Computed values

With LDA, we obtain for orthorhombic PtMgPb [Imma] a volume per atom of 19.8 Å^3/atom.